Compound & Symmetry & System & Functional & Remark & ΔE$_f$ [eV/atom] & measured \\
\hline
MoSeTe & R3m & - & r²SCAN & doubtful: it includes the strain energy of another functional's geometry & -0.47 & - \\
Mo$_3$N$_4$Nb & P$\bar{3}$m1 & - & GGA-PBEsol & doubtful: it includes the strain energy of another functional's geometry & -0.77 & - \\
SrMgBr4 & P4/mmm & - & GGA-PBEsol & - & -1.74 & - \\
Cu$_2$SSe & P$\bar{6}$m2 & - & GGA-PBE & - & -0.15 & - \\
Ag4S3 & R-3m & - & PET-OMat-S (machine-learned potential) & - & 0.09 & - \\
Ge$_2$SiSn & P3m1 & P3m1 order with 17% unlike pairs & GGA-PBEsol & - & 0.08 & - \\
C$_2$SiW & P3m1 & - & GGA-PBEsol & - & 0.24 & - \\
LaO$_6$Sr$_2$Ta & Pmm2 & - & LAK & doubtful: it includes the strain energy of another functional's geometry & -3.29 & - \\
Ga2AlAs3 & Cm & - & GGA-PBEsol & - & -0.35 & - \\
Al$_2$B$_2$N$_3$P & Amm2 & - & GGA-PBE & - & -0.43 & - \\
Sb$_8$Si$_3$Zr$_3$ & P$\bar{6}$ & - & BLYP & doubtful: it includes the strain energy of another functional's geometry & 0.32 & - \\
AgBiSbI & R3m & - & GGA-PBE & doubtful: it includes the strain energy of another functional's geometry & -0.11 & - \\
C$_4$LiSn$_2$ & Amm2 & - & DFT-LDA & - & 0.82 & - \\
In$_4$S$_3$Se & Pm & - & DFT-LDA & - & -0.58 & - \\
F$_6$LiMn$_3$O$_2$ & P2$_1$/c & - & PBE+U & - & -2.65 & - \\
GeO$_2$Sn & Cm & - & DFT-LDA & - & -1.21 & - \\
alpha-quartz germanium dioxide & - & - & r²SCAN+rVV10 & doubtful: it includes the strain energy of another functional's geometry & -1.83 & formation enthalpy -537.6 kJ/mol (hexagonal) \\
F$_6$NaTlZn$_2$ & Pmm2 & - & GGA-PBE & - & -2.40 & - \\
T2-B$_2$SiV$_5$ & - & - & PET-OMat-S (machine-learned potential) & - & -0.69 & - \\
AlLuO$_8$Ta$_2$ & P2 & - & r²SCAN & - & -3.39 & - \\
S$_5$SnZn$_4$ & I$\bar{4}$m2 & - & PET-MAD-S 1.6 (machine-learned potential) & - & -0.80 & - \\
AuMn$_2$NiSb$_2$ & R3m & - & vdW-DF-cx & doubtful: it includes the strain energy of another functional's geometry & 0.10 & - \\
Te$_4$TiW & Cm & - & rev-vdW-DF2 & - & -0.29 & - \\
CoNi$_2$RuSi$_8$ & Cm & - & r²SCAN & doubtful: it includes the strain energy of another functional's geometry & -0.38 & - \\